According to r2SCAN+rVV10, an isolated slab with 8 metal-atom layers built from bulk ferroelectric Pca21 ZrO2 in the (110) orientation (polar c axis, coverage of 1 H2O per 37 Å² on each face) (remark: not checked against measurements) has an ECoN in cation layer 1 from the surface (mean of both sides) of 5.9, an ECoN in cation layer 2 from the surface (mean of both sides) of 6.5, an ECoN in cation layer 3 from the surface (mean of both sides) of 6.7 and an ECoN in cation layer 4 from the surface (mean of both sides) of 6.7.
According to r2SCAN+rVV10, a free-standing slab model of the (110) surface of polar orthorhombic Pmn2_1 HfO2 containing 5 cation layers (indexed to lattice parameters 3.4, 5.1 and 3.8 Å, clean slab with relaxed in-plane lattice vectors, areas of the bulk-truncated slab) (remark: not checked against measurements; the film left that phase as it relaxed, and what it became depends on the search) has an ECoN in cation layer 1 from the surface (mean of both sides) of 6.6, an ECoN in cation layer 2 from the surface (mean of both sides) of 7.2 and an ECoN in cation layer 3 from the surface (mean of both sides) of 6.9.